the gas-phase dissociative electron attachment e⁻ + SnH2Ph → SnH2 + Ph⁻ was studied in B2GP-PLYP-D3(BJ)//ωB97X-D3(BJ) (remark: not checked against measurements), where its thermochemical onset at 0 K equals 1.17 eV.

the reaction CH2=NH(g) + e⁻ → H2CN(g) + H⁻(g) (parent molecule: methanimine) was studied in PBE0-D3(BJ)//ωB97X-D3(BJ) (remark: not checked against measurements), where its thermochemical onset at 0 K equals 2.99 eV.

the gas-phase dissociative ionization e⁻ + SiF3(OMe) → SiF3⁺ + OCH3 + 2 e⁻ was studied in PBE0-D3(BJ)//ωB97X-D3(BJ) (remark: not checked against measurements), where its thermochemical onset at 0 K equals 14.32 eV.

the gas-phase ion-pair dissociation e⁻ + NbOF → NbO⁺ + F⁻ + e⁻ was studied in ωB97M-V//ωB97X-D3(BJ) (remark: not checked against measurements), where its thermochemical onset at 0 K equals 9.50 eV.

Within PBE0-D3(BJ)//ωB97X-D3(BJ), the gas-phase dissociative ionization e⁻ + BH3 → BH2 + H⁺ + 2 e⁻ (remark: not checked against measurements) is found to have a thermochemical onset at 0 K of 17.95 eV.

Within PBE0-D3(BJ)//ωB97X-D3(BJ), the gas-phase dissociative electron attachment e⁻ + 4-MeC6H4NH2 → C6H6N⁻ (SMILES Nc1cc[c]cc1) + CH3 (parent molecule: 4-methylaniline) (remark: not checked against measurements) is found to have a thermochemical onset at 0 K of 3.55 eV.

Within ωB97M-V//ωB97X-D3(BJ), the gas-phase electron–PF3 collision process yielding the PF2⁺ fragment ion, a neutral F atom and 2 free electrons (remark: not checked against measurements) is found to have a thermochemical onset at 0 K of 14.38 eV.

the gas-phase dissociative ionization e⁻ + MeN=CH2 → H2CN⁺ (rearranged) + CH3 + 2 e⁻ (parent molecule: N-methylmethanimine) was studied in PBE0-D3(BJ)//ωB97X-D3(BJ), where its thermochemical onset at 0 K equals 10.60 eV.

Within CCSD(T)//ωB97X-D3(BJ), the gas-phase electron-impact dissociative ionization IrF3Cl + e⁻ → F⁺ + IrF2Cl + 2e⁻ (remark: not checked against measurements) is found to have a thermochemical onset at 0 K of 20.73 eV.

the reaction AlFBr2(g) + e⁻ → AlFBr⁻(g) + Br(g) was studied in PBE0-D3(BJ)//ωB97X-D3(BJ) (remark: not checked against measurements), where its thermochemical onset at 0 K equals 1.94 eV.

the gas-phase dissociative ionization e⁻ + Mo(CO)4(SMe2) → Mo(CO)3(SMe2) + CO⁺ + 2 e⁻ was studied in r2SCAN-D4//ωB97X-D3(BJ) (remark: not checked against measurements), where its thermochemical onset at 0 K equals 15.63 eV.

Within B2GP-PLYP-D3(BJ)//ωB97X-D3(BJ), the gas-phase dissociative electron attachment e⁻ + MoO2(NEtMe) → MoO2 + NEtMe⁻ (remark: not checked against measurements) is found to have a thermochemical onset at 0 K of 3.45 eV.